First-principles data

compound; space group; functional; remark; E_f [eV per atom]; experiment
HgCd4Se5; R3m; r2SCAN+D4; -; -0.6; -
BeF2; I-42d; LAK; doubtful: it includes the strain energy of another functional's geometry; -3.5; BeF2 (quartz type, P3121): formation enthalpy -1026.8 kJ/mol, or -3.5474 eV/atom (298 K)
Ti2Ni2Si; #71; PBEsol; -; -0.6; -
Ta2ZrN3; #190; r2SCAN-L; -; -1.4; -